Calculated properties

Formula, Symmetry, Case, Method, Remark, Result
rhombohedral Al4C3, -, -0.8% isotropic strain within the (0001) plane, PET-OMat-S (machine-learned potential), -, minimum optical phonon frequency ω_min at the Γ point (imaginary modes negative) 160.4 1/cm; isotropic average of the lattice thermal conductivity tensor at 300 K 25.17 W/m-K; lattice thermal conductivity κ⊥ (normal to c) at 300 K 27.22 W/m-K; c-axis κ_lat at 300 K 21.06 W/m-K; Tr(κL)/3 at 300 K with zero isotopic mass variance 25.23 W/m-K
trigonal AlInN2, P3m1, -, PBEsol, without LO-TO splitting, highest-frequency Γ mode without LO–TO splitting 707 1/cm